PBEsol+DMFT run on orthorhombic Ni5Pd2Pt (space group Cmmm, No. 65) finished: calculated band gap Eg = 0.00 eV
MACE-MPA-0 (machine-learned potential) run on rhombohedral Co6Nb4Ta3 (space group R-3m, No. 166) finished: shear modulus (VRH average) = 85.15 GPa, aggregate Young's modulus Y (VRH) = 228.0 GPa, c11 = 364.8 GPa, c12 = 168.1 GPa, c13 = 168.8 GPa, c33 = 380.4 GPa
DFT (r2SCAN) run on monoclinic F5GaMg (space group C2/c, No. 15), -1.2% biaxial strain in the (100) plane finished: volume = 11.4 Å³ per atom
r2SCAN+D3(BJ) run on triclinic C18H12ClN3O3 (space group P-1, No. 2), at 2 GPa (remark: without LO-TO splitting) finished: ω_max(Γ) = 3301 cm^-1